BaPdO3 (P63/mmc, hexagonal)
functional: hybrid DFT (HSE06)
theoretical band gap: 3.16 eV

TiW2CrN4 (P3m1, trigonal), P3m1-type order, 4% pairs of dissimilar atoms
functional: v2-sregTM
theoretical band gap: 0.00 eV

LiRhSe2 (P-3m1, trigonal), under 4 GPa pressure
functional: hybrid DFT (HSE06)
theoretical band gap: 1.21 eV

CsTaBr6 (R-3, rhombohedral)
functional: DFT-PBEsol
theoretical band gap: 1.79 eV

BeCN2 (I-42d, tetragonal), (001) in-plane biaxial strain of +1.5%
functional: PBE0
theoretical band gap: 6.72 eV

Al2GaP2As (I4mm, tetragonal), +1.5% biaxial strain in (110), no Poisson relaxation
functional: hybrid DFT (HSE06)
theoretical band gap: 0.00 eV

WMoSSe3 (Pm, monoclinic), uniaxial strain ∥ [010]: +1.6%, transverse dimensions constant
functional: DFT (LDA)
theoretical band gap: 0.81 eV

La2Sc3GaN6 (Pm, monoclinic)
functional: hybrid DFT (HSE06)
theoretical band gap: 1.10 eV